Computed values

Al/Al(111), single adatom at a B-type step with alternating Al and Cu edge atoms
functional: transition-state theory on r2SCAN+rVV10
remark: this method missed its lab check on barriers; the added element's arrangement is assumed
Γ_ex per path for step descent at 25 °C: 1.5e+08 s⁻¹
Γ_ex per path for step descent at 100 °C: 1.1e+09 s⁻¹
Γ_ex per path for step descent at 250 °C: 1.1e+10 s⁻¹
Γ_ex per path for step descent at 400 °C: 3.9e+10 s⁻¹

clean (-111) surface of monoclinic HfO2, recoil ejection of O from the surface, O recoil perpendicular to and away from the surface, site 1.94 Å below the outermost atom, 4 O–Hf surface bonds, cell area 1.31 nm², 0 K
functional: r²SCAN
remark: not checked against measurements
frozen-geometry removal energy E_rem of neutral O: 9.57 eV

In-vacancy defect close to the Al2O3-on-In0.5Ga0.5As(001) interface (In0.5Ga0.5As termination: As), distance 8.4 Å into In0.5Ga0.5As from interface 2, As-terminated (001) lower face of In0.5Ga0.5As meeting Al2O3, site coordinated by 4 As
functional: r²SCAN
remark: one site in one model; the defect moves or rebonds away from this site; not converged with the cell's size; the same calculation in HSE06 missed its lab check
thermodynamic charge-state transition energy (+1/-2) from the valence band top of In0.5Ga0.5As: 0.15 eV

ZrSi2 [Cmcm], Sb on Si's site, the lowest of the inequivalent sites, rich limits set by the pure elements or spontaneous vacancies, ignoring other compounds
functional: optB86b-vdW on r2SCAN geometries
remark: not checked against measurements
dissolution energy of Sb from bulk Sb (Zr-rich): -0.13 eV
dissolution energy of Sb from bulk Sb (Si-rich): 0.87 eV

outward diffusion of H at the ferromagnetic Ni(111) surface, the most weakly bound atom of an adsorbed layer of 14.7 H atoms/nm² (7 per cell), with the others left on the surface, from its most stable site 2.15 to 4.3 Å deep to that up to 2.15 Å deep, no tunneling
functional: rev-vdW-DF2 + harmonic transition-state theory
remark: not checked against measurements
lg(k/s⁻¹) at 200 °C: 7.7
lg(k/s⁻¹) at 300 °C: 8.6
lg(k/s⁻¹) at 400 °C: 9.3

indium zinc oxide (amorphous, 5 In per 1 Zn), O atom (bonded to 4 In; 2.95 Å from the defect) at interstitial H (charge -1; as a hydroxyl; nearest metals Zn at 2.5 Å, In at 2.6 Å, In at 2.6 Å, In at 2.7 Å and In at 3.1 Å)
functional: LAK on r2SCAN geometries
remark: such values missed their lab check; a learned potential made the glass; it may ionize in a larger cell; metals trap two of the electrons, and in HSE06 such forms are almost never as stable as charge +1; includes a lasting rearrangement of the glass
oxygen-17 quadrupolar coupling C_Q: 2.91 MHz

α-cristobalite SiO2(101) with 4.9 single silanols per nm², reaction OH* + CF3COOH → O2CCF3* + H2O (surface group's replacement), 1.63 nm² cell
functional: rev-vdW-DF2//r2SCAN+rVV10
remark: not checked against measurements; a higher saddle may lie on the way; the saddle covers only a later part of the step; the saddle covers only part of the step
barrier for the back reaction of the adsorbed products: 0.65 eV

tetragonal InAlP2 [No. 115], iodine substituting for phosphorus, using elemental reference phases for the atomic chemical potentials
functional: HSE06
remark: not checked against measurements
defect formation energy at mid-gap: 1.80 eV
favoured charge state with the Fermi energy at the middle of the band gap: 2 e
defect formation energy ΔH_D,q (q = +2, E_F = E_V): -0.46 eV
defect formation energy ΔH_D,q (q = 0, E_F = E_V): 3.16 eV